- bilayer of α-In2Se3-type In2S3 (fourfold side down) on α-In2Se3-type In2S3 (fourfold side up) in AcBbA AbBcA stacking, strain: -2% biaxial, stacking order: bottom → top, anions: uppercase: r2SCAN+rVV10 (remark: not checked against measurements; a layer's own planes slip at some shifts, so it may keep its form only by symmetry) ΔE$_{stack}$ vs. AcBbA BcCaB 79.62 meV per unit cell, d$_{int}$ (distance between the layers' facing atomic planes) 3.761 Å